Formula & Space group & Method & Enthalpy of formation [eV/atom] \\
\hline
Pd$_8$Sn$_2$Bi & C2/m, #12 & DFT (r2SCAN) & -0.39 \\